r²SCAN+rVV10 gives polar orthorhombic (Pca21) HfO2 with Ce on 12.5% of the cation sites, with the dopants filling adjacent cation planes in turn, normal to the polar phase's c axis (stress-free, Hf28Ce4O64 cell, uniform polarization reversal through the tetragonal structure) (remark: not checked against measurements) an energy barrier to polarisation reversal, ΔE$_b$ of 52.3 meV per formula unit, an energy of the switched state referenced to the as-built state, dopants staying on the same sites of 0.0 meV per formula unit and a half the switched polarization along c of 48.6 μC/cm².

r2SCAN meta-GGA predicts that vacancy-compensated Y-doped Pca2₁ Hf$_{0.5}$Zr$_{0.5}$O$_2$, Y on 6.25% of cation sites and vacancies on 1.56% of O sites (ε = -3% (biaxial), (111) film, Hf$_{15}$Zr$_{15}$Y$_2$O$_{63}$ SQS supercell, uniform P reversal, oxygen moving across the cation planes via a Pbcm structure) (remark: not checked against measurements) has an energy barrier to polarisation reversal, ΔE$_b$ of 137.4 meV per formula unit, an energy of the switched state referenced to the as-built state, dopants staying on the same sites of 12.8 meV per formula unit and a half the switched polarization along c of 67.3 μC/cm².

r²SCAN+rVV10 predicts that the polar Pca2₁ phase of ZrO$_2$ with 3.12 cat.% In and 3.12 cat.% Nb (stress-free, single Zr$_{30}$InNbO$_{64}$ special quasirandom structure, collective polarization reversal through the Pbcm intermediate with oxygen crossing the cation planes) (remark: not checked against measurements) has an energy barrier to polarisation reversal, ΔE$_b$ of 127.8 meV per formula unit, an energy of the switched state referenced to the as-built state, dopants staying on the same sites of -0.1 meV per formula unit and a half the switched polarization along c of 66.8 μC/cm².

r²SCAN+rVV10 predicts that Si-alloyed polar Pca2₁ ZrO$_2$ with Si on 6.25% of cation sites ((001) thin film, in-plane biaxial strain -2%, one Zr$_{30}$Si$_2$O$_{64}$ quasirandom supercell, homogeneous ferroelectric switching with the path passing through the tetragonal polymorph) (remark: not checked against measurements; the path passes a structure below both polar states) has an energy barrier to polarisation reversal, ΔE$_b$ of 28.3 meV per formula unit.

r2SCAN meta-GGA predicts that (Mg, Hf)-codoped w-AlN with Mg on 8.33% and Hf on 8.33% of cation sites (σ = 0, Al$_{40}$Mg$_4$Hf$_4$N$_{48}$ SQS (one configuration), homogeneous P reversal, wurtzite → h-BN-like → inverted wurtzite) (remark: not checked against measurements) has an energy barrier to polarisation reversal, ΔE$_b$ of 158.9 meV per formula unit, an energy of the switched state referenced to the as-built state, dopants staying on the same sites of 4.3 meV per formula unit and a half the switched polarization along c of 124.1 μC/cm².

HSE06 on r²SCAN+rVV10 geometries predicts that polar orthorhombic (Pca21) Hf0.5Zr0.5O2 with V on 12.5% of the cation sites and N on 6.25% of the anion sites (stress-free, one quasi-random Hf14Zr14V4O60N4 cell, uniform polarization reversal through the tetragonal structure) (remark: not checked against measurements; the tetragonal structure is distorted) has an energy barrier to polarisation reversal, ΔE$_b$ of 77.8 meV per formula unit.

DFT (PBEsol) gives GaN (wurtzite), Sc content 25% of cation sites ((0001) film, -3% biaxial strain, Ga$_{36}$Sc$_{12}$N$_{48}$ SQS cell, homogeneous polarization switching via the h-BN-like structure) (remark: not checked against measurements) an energy barrier to polarisation reversal, ΔE$_b$ of 532.6 meV per formula unit and an energy of the switched state referenced to the as-built state, dopants staying on the same sites of 1.0 meV per formula unit.

DFT (PBEsol) predicts that orthorhombic Pca2₁ HfO$_2$ with Ce on 6.25% of cation sites, the dopants ordered in consecutive neighbouring cation planes perpendicular to the polar phase's b axis (lowest unconstrained ferroelectric switching pathway identified for 32 f.u., Hf$_{30}$Ce$_2$O$_{64}$ supercell, zero external stress) (remark: not checked against measurements) has an energy barrier to polarisation reversal, ΔE$_b$ of 59.9 meV per formula unit.

r²SCAN+rVV10 predicts that polar orthorhombic (Pca21) HfO$_2$ with Al on 12.5% of the cation sites and F on 6.25% of the anion sites (zero external stress, single Hf$_{28}$Al$_4$O$_{60}$F$_4$ SQS cell, concerted ferroelectric switching via tetragonal geometry) (remark: not checked against measurements; a more distorted form of the stress-free polar phase is lower; the tetragonal structure is distorted) has an energy barrier to polarisation reversal, ΔE$_b$ of 46.9 meV per formula unit, an energy of the switched state referenced to the as-built state, dopants staying on the same sites of 31.4 meV per formula unit and a half the switched polarization along c of 40.1 μC/cm².

HSE06 on r²SCAN+rVV10 geometries predicts that polar orthorhombic Hf$_{0.5}$Zr$_{0.5}$O$_2$ (space group Pca2₁) ((001)-oriented film at -2% epitaxial strain, biaxial, one Hf$_{16}$Zr$_{16}$O$_{64}$ special quasirandom structure, uniform switching in which polar layers become spacers and vice versa) (remark: not checked against measurements) has an energy barrier to polarisation reversal, ΔE$_b$ of 60.8 meV per formula unit.

r²SCAN+rVV10 gives (Be, Hf)-codoped w-AlN with Be on 16.7% and Hf on 16.7% of cation sites (zero pressure, single Al$_{32}$Be$_8$Hf$_8$N$_{48}$ SQS realization, lowest switching path found with all atoms free to move independently, 48 f.u.) (remark: not checked against measurements) an energy barrier to polarisation reversal, ΔE$_b$ of 41.7 meV per formula unit.

HSE06 on r²SCAN+rVV10 geometries predicts that polar orthorhombic (Pca21) ZrO2 with La on 3.12% of the cation sites, Gd on 3.12% of the cation sites and compensating vacancies on 1.56% of the O sites (stress-free, one quasi-random Zr30LaGdO63 cell, lowest unconstrained path found for polarization reversal in 32 formula units) (remark: not checked against measurements) has an energy barrier to polarisation reversal, ΔE$_b$ of 28.8 meV per formula unit.

r2SCAN meta-GGA predicts that ZnO (wurtzite), Cd content 50% of cation sites (zero pressure, single Zn$_{24}$Cd$_{24}$O$_{48}$ SQS realization, lowest switching path found with all atoms free to move independently, 48 f.u.) (remark: not checked against measurements) has an energy barrier to polarisation reversal, ΔE$_b$ of 47.7 meV per formula unit.

DFT (PBEsol) predicts that orthorhombic Pca2_1 Hf$_{0.5}$Zr$_{0.5}$O$_2$ with Y and Gd on 6.25% and 6.25% of the cation sites and compensating V_O on 3.12% of the O sites (stress-free, single Hf$_{14}$Zr$_{14}$Y$_2$Gd$_2$O$_{62}$ special quasirandom structure, collective polarization reversal through the Pbcm intermediate with oxygen crossing the cation planes) (remark: not checked against measurements) has an energy barrier to polarisation reversal, ΔE$_b$ of 163.9 meV per formula unit, an energy of the switched state referenced to the as-built state, dopants staying on the same sites of 21.2 meV per formula unit and a half the switched polarization along c of 70.1 μC/cm².

r²SCAN+rVV10 predicts that ZnO (wurtzite), Be content 25% of cation sites (σ = 0, Zn$_{36}$Be$_{12}$O$_{48}$ SQS (one configuration), homogeneous P reversal, wurtzite → h-BN-like → inverted wurtzite) (remark: not checked against measurements) has an energy barrier to polarisation reversal, ΔE$_b$ of 180.9 meV per formula unit, an energy of the switched state referenced to the as-built state, dopants staying on the same sites of -3.1 meV per formula unit and a half the switched polarization along c of 92.6 μC/cm².

DFT (PBEsol) predicts that C-alloyed polar Pca2₁ Hf$_{0.5}$Zr$_{0.5}$O$_2$ with C on 3.12% of cation sites (stress-free, single Zr$_{16}$Hf$_{15}$CO$_{64}$ special quasirandom structure, collective polarization reversal through the Pbcm intermediate with oxygen crossing the cation planes) (remark: not checked against measurements) has an energy barrier to polarisation reversal, ΔE$_b$ of 210.7 meV per formula unit, an energy of the switched state referenced to the as-built state, dopants staying on the same sites of 0.2 meV per formula unit and a half the switched polarization along c of 69.3 μC/cm².

r2SCAN meta-GGA predicts that Ce-alloyed polar Pca2₁ HfO$_2$ with Ce on 37.5% of cation sites (zero pressure, single Hf$_{20}$Ce$_{12}$O$_{64}$ SQS realization, lowest switching path found with all atoms free to move independently, 32 f.u.) (remark: not checked against measurements; the polar phase is strongly distorted) has an energy barrier to polarisation reversal, ΔE$_b$ of 1.4 meV per formula unit.

DFT-LDA gives vacancy-compensated Mg-doped Pca2₁ Hf$_{0.5}$Zr$_{0.5}$O$_2$, Mg on 3.12% of cation sites and vacancies on 1.56% of O sites ((111)-oriented film at -2% epitaxial strain, biaxial, one Zr$_{16}$Hf$_{15}$MgO$_{63}$ special quasirandom structure, uniform switching in which polar layers become spacers and vice versa) (remark: not checked against measurements) an energy barrier to polarisation reversal, ΔE$_b$ of 47.4 meV per formula unit, an energy of the switched state referenced to the as-built state, dopants staying on the same sites of 28.4 meV per formula unit and a half the switched polarization along c of 55.3 μC/cm².

HSE06 on r²SCAN+rVV10 geometries predicts that Al$_{0.75}$Sc$_{0.25}$N (wurtzite), Y content 8.33% of cation sites ((0001)-oriented film at 0% biaxial strain, single Al$_{32}$Sc$_{12}$Y$_4$N$_{48}$ special quasirandom structure, lowest unconstrained polarization-switching path found for 48 formula units) (remark: not checked against measurements) has an energy barrier to polarisation reversal, ΔE$_b$ of 61.6 meV per formula unit.

DFT-LDA gives wurtzite AlN with Sc on 16.7% of the cation sites, with the dopants confined to every second basal plane (stress-free, Al40Sc8N48 cell, uniform polarization reversal through the layered hexagonal structure) (remark: not checked against measurements) an energy barrier to polarisation reversal, ΔE$_b$ of 120.1 meV per formula unit and an energy of the switched state referenced to the as-built state, dopants staying on the same sites of -0.1 meV per formula unit.

r²SCAN+rVV10 gives polar orthorhombic (Pca21) ZrO2 with Ge on 6.25% of the cation sites ((111) film at -2% biaxial strain, one quasi-random Zr30Ge2O64 cell, uniform polarization reversal with the polar and spacer layers swapping roles) (remark: not checked against measurements; the path passes a structure below both polar states; probably an upper bound) an energy barrier to polarisation reversal, ΔE$_b$ of 6.1 meV per formula unit.

DFT (PBEsol) predicts that vacancy-compensated Ba-doped Pca2₁ HfO$_2$, Ba on 3.12% of cation sites and vacancies on 1.56% of O sites (ε = 0% (biaxial), (111) film, Hf$_{31}$BaO$_{63}$ SQS supercell, uniform P reversal, oxygen moving across the cation planes via a Pbcm structure) (remark: not checked against measurements) has an energy barrier to polarisation reversal, ΔE$_b$ of 157.9 meV per formula unit, an energy of the switched state referenced to the as-built state, dopants staying on the same sites of -0.1 meV per formula unit and a half the switched polarization along c of 64.9 μC/cm².

DFT-LDA gives polar orthorhombic (Pca21) ZrO2 with Y on 12.5% of the cation sites and Ta on 12.5% of the cation sites (stress-free, one quasi-random Zr24Y4Ta4O64 cell, lowest unconstrained path found for polarization reversal in 32 formula units) (remark: not checked against measurements) an energy barrier to polarisation reversal, ΔE$_b$ of 20.1 meV per formula unit.

r²SCAN+rVV10 predicts that vacancy-compensated Gd-doped Pca2₁ ZrO$_2$, Gd on 6.25% of cation sites and vacancies on 1.56% of O sites ((111)-oriented film at -1% biaxial strain, single Zr$_{30}$Gd$_2$O$_{63}$ special quasirandom structure, lowest unconstrained polarization-switching path found for 32 formula units) (remark: not checked against measurements) has an energy barrier to polarisation reversal, ΔE$_b$ of 17.1 meV per formula unit.

DFT (PBEsol) gives wurtzite Al0.67Sc0.33N with Mg on 2.08% of the cation sites and Hf on 2.08% of the cation sites (stress-free, one quasi-random Al30Sc16HfMgN48 cell, uniform polarization reversal through the layered hexagonal structure) (remark: not checked against measurements) an energy barrier to polarisation reversal, ΔE$_b$ of 41.6 meV per formula unit, an energy of the switched state referenced to the as-built state, dopants staying on the same sites of 4.5 meV per formula unit and a half the switched polarization along c of 104.5 μC/cm².

DFT (PBEsol) gives (Li, B)-codoped w-ZnO with Li on 16.7% and B on 16.7% of cation sites (zero pressure, single Zn$_{32}$Li$_8$B$_8$O$_{48}$ SQS realization, lowest switching path found with all atoms free to move independently, 48 f.u.) (remark: not checked against measurements) an energy barrier to polarisation reversal, ΔE$_b$ of 61.1 meV per formula unit.

DFT-LDA predicts that AlN (wurtzite), Lu content 8.33% of cation sites ((0001)-oriented film at -3% biaxial strain, single Al$_{44}$Lu$_4$N$_{48}$ special quasirandom structure, lowest unconstrained polarization-switching path found for 48 formula units) (remark: not checked against measurements) has an energy barrier to polarisation reversal, ΔE$_b$ of 87.3 meV per formula unit.

r²SCAN+rVV10 gives (Zn, Ti)-codoped w-AlN with Zn on 8.33% and Ti on 8.33% of cation sites (σ = 0, Al$_{40}$Zn$_4$Ti$_4$N$_{48}$ SQS (one configuration), homogeneous P reversal, wurtzite → h-BN-like → inverted wurtzite) (remark: not checked against measurements) an energy barrier to polarisation reversal, ΔE$_b$ of 177.9 meV per formula unit, an energy of the switched state referenced to the as-built state, dopants staying on the same sites of 3.8 meV per formula unit and a half the switched polarization along c of 130.5 μC/cm².

DFT (PBEsol) gives polar orthorhombic (Pca21) Hf0.5Zr0.5O2 with La on 6.25% of the cation sites and compensating vacancies on 1.56% of the O sites ((001) film at +2% biaxial strain, one quasi-random Hf15Zr15La2O63 cell, lowest unconstrained path found for polarization reversal in 32 formula units) (remark: not checked against measurements) an energy barrier to polarisation reversal, ΔE$_b$ of 29.6 meV per formula unit.

r²SCAN+rVV10 gives Al$_{0.75}$Sc$_{0.25}$N (wurtzite), In content 16.7% of cation sites (σ = 0, Al$_{28}$Sc$_{12}$In$_8$N$_{48}$ SQS (one configuration), homogeneous P reversal, wurtzite → h-BN-like → inverted wurtzite) (remark: not checked against measurements) an energy barrier to polarisation reversal, ΔE$_b$ of 174.9 meV per formula unit, an energy of the switched state referenced to the as-built state, dopants staying on the same sites of 3.1 meV per formula unit and a half the switched polarization along c of 115.9 μC/cm².

HSE06 on r²SCAN+rVV10 geometries gives (Zn, Si)-codoped w-GaN with Zn on 16.7% and Si on 16.7% of cation sites (zero pressure, single Ga$_{32}$Zn$_8$Si$_8$N$_{48}$ SQS realization, lowest switching path found with all atoms free to move independently, 48 f.u.) (remark: not checked against measurements) an energy barrier to polarisation reversal, ΔE$_b$ of 105.6 meV per formula unit.

HSE06 on r²SCAN+rVV10 geometries predicts that polar orthorhombic (Pca21) HfO2 with Nb on 12.5% of the cation sites and N on 6.25% of the anion sites (stress-free, one quasi-random Hf28Nb4O60N4 cell, uniform polarization reversal with the polar and spacer layers swapping roles) (remark: not checked against measurements; may be too low, as this method's own top may lie elsewhere) has an energy barrier to polarisation reversal, ΔE$_b$ of 53.2 meV per formula unit.